DFT results

PBEsol run on CdMg4SSe4 (No. 119) finished: computed smallest direct gap = 1.964 eV